Simulation summary

crystal	symmetry	system	functional	remark	result
HfO₄Zr	#7	Ta_Hf–V_O, atomically ordered alloy	DFT-HSE06	-	metastable (2+/3+) level relative to the valence band maximum 3.65 eV; metastable (2+/3+) level's depth below the conduction band minimum 1.94 eV; metastable (+/2+) level relative to the valence band maximum 3.46 eV; metastable (+/2+) level's depth below the conduction band minimum 2.12 eV; metastable (4-/3-) level relative to the valence band maximum 5.55 eV; metastable (4-/3-) level's depth below the conduction band minimum 0.03 eV
monoclinic O₂Zr	#14	Hf_Zr–Mg_Zr	DFT-r2SCAN	-	metastable (-/0) level relative to the valence band maximum 0.75 eV; metastable (2-/-) level relative to the valence band maximum 0.35 eV
α-Al₂O₃	-	La_Al–V_Al	DFT-r2SCAN	La_Al–v_Al(-3) may not be converged; La_Al–v_Al can rearrange into a lower defect	metastable (3-/2-) level relative to the valence band maximum 1.76 eV
SeZn	-	Li_Zn–V_Se	DFT-r2SCAN	-	metastable (0/+) level relative to the valence band maximum 1.75 eV; metastable (-/0) level relative to the valence band maximum 0.86 eV